Simulation summary

Crystal & Symmetry & System & Method & Result \\
\hline
Al$_{6}$P$_{3}$AsSb$_{2}$ & P3m1 & +0.5% axial strain in the [0001] direction & r²SCAN & a-axis lattice constant 4.041 Å; unit-cell edge length c 20.16 Å; density 3.338 g/cc; mean NN distance 2.453 Å; shortest center-to-vertex distance in the Sb coordination polyhedron 2.573 Å; first-shell Sb bond distance (max.) 2.672 Å \\
InGa$_{3}$Te$_{3}$S & P3m1 & P = 1.5 GPa & HSE06+D3 & cell volume per atom 28.2 A^3/atom \\